Simulation summary

Q: What does DFT (r2SCAN) give for the WRh₃(100) surface (space group Pmmn, No. 59) (slab thickness = 10.8 Å)?
A: The γ_surf is 2.64 J/m^2.

Q: What does MACE-MPA-0 (machine-learned potential) give for the Pb₇S₂Se₂Te₃(110) surface (space group P-1, No. 2) (slab thickness = 8.5 Å)?
A: The γ_surf is 0.24 J/m^2.